First-principles data

At the r2SCAN level, Ni2InSb (P-6m2) shows a mass per unit volume of 8.61 g cm⁻³, a cohesive energy of 3.77 eV/atom and a density of states at the Fermi level of 0.50 per eV per atom.
At the HSE06 level, As1 Ca2 Cl5 Ge1 (P3m1, #156) shows a calculated energy gap of 2.0 eV.